Computed values

| Formula | Symmetry | System | Functional | Remark | Vertical emission energy for radiative electron capture at charge state +2 [eV] | Vertical valence-band-to-defect transition energy, initial charge +2 [eV] |
|---|---|---|---|---|---|---|
| β-Si3N4 | P63/m | interstitial Rh, net spin 1 μB at charge +2 and 2 μB at charge +1 | DD-r2SCAN | a lower electronic state was found; such values missed their lab check | 5.11 | 1.84 |